According to r2SCAN meta-GGA, Nb5Se4 (I4/m) has a total magnetic moment per atom of 0.00 μ_B/atom.
According to r2SCAN meta-GGA, rhombohedral PtY$_2$As$_2$ (R-3m) has a crystallographic density D$_x$ of 7.82 g/cc, a ΔE vs. competing phases of 17 meV atom⁻¹, a crystal binding energy relative to isolated atoms of 5.47 eV atom⁻¹ and a DOS at E$_F$ of 0.19 per eV per atom.
At the r2SCAN meta-GGA level, trigonal ZnAg$_2$ (P-3m1) (no spin) shows a formation energy of -0.01 eV atom⁻¹.
At the r2SCAN meta-GGA level, trigonal Bi$_6$ZnNa (P3m1) shows a total magnetic moment per atom of 0.00 μ_B/atom.
According to r²SCAN+rVV10, orthorhombic HBO$_2$ (Pna2$_1$) has a crystallographic density D$_x$ of 2.70 g/cc and a crystal binding energy relative to isolated atoms of 5.58 eV atom⁻¹. In the lab, HBO2 (phase not stated) shows a density of 1.79 g/cm³.
At the r²SCANh level, triclinic Zr$_2$Y$_2$O$_7$ (P-1) shows a volume per atom of 13.1 A^3/atom.
At the r2SCAN meta-GGA level, orthorhombic MoV$_2$Sr$_3$Ge$_3$ (Pmma) shows a formation energy of -0.48 eV atom⁻¹.
According to r2SCAN meta-GGA, spinel Sc$_2$MgSe$_4$ has a shear modulus of 23 GPa and an E of 63 GPa.